Simulation summary

Formula & System & Theory & Remark & Result \\
\hline
pristine Si(100) in the p(2×2) asymmetric-dimer structure & band of the Si-O stretch of O bonded to Mo and Si (mixed with the Mo-O stretch of O bonded to Mo and Si; one mode per cell) at the reacting site after the step MoO2Cl2 → MoO2Cl* + Cl*, 1.2 nm² surface cell & r2SCAN+rVV10 & the product may have lower forms & harmonic wavenumber 780 cm-1 \\
amorphous SiO2 with 4.1 OH per nm² & band of the symmetric C-H stretch of CH3 bonded to Si (2 modes per cell) at the reacting site after the step O-H* + SiMe3(NMe2) → O-SiMe2(NMe2)* + CH4, 1.5 nm² cell & r2SCAN+rVV10 & such values missed their lab check in r2SCAN+rVV10; one small patch, and a learned potential made the glass; noisy force constants; the product may have lower forms & harmonic wavenumber (intensity-weighted mean) 3020 cm-1; anharmonic wavenumber (Morse estimate) 2892 cm-1; harmonic wavenumber with D in place of H 2171 cm-1 \\